Simulation summary

Q: What does r2SCAN give for the (100) surface of tetragonal beryllium cadmium telluride (Be$_{4}$CdTe$_{5}$) (space group I$\bar{4}$m2, No. 119) (6.1 Å film)?
A: The ionization energy is 5.05 eV.

Task: estimate the HSE06 result for Cd substituting for Al (site 4 of 5) in Ca2AgAl7 (space group C222) (1 in 21).
Answer: electronic DOS in a window of about ±0.4 eV centered on the Fermi energy 0.224 states/eV per atom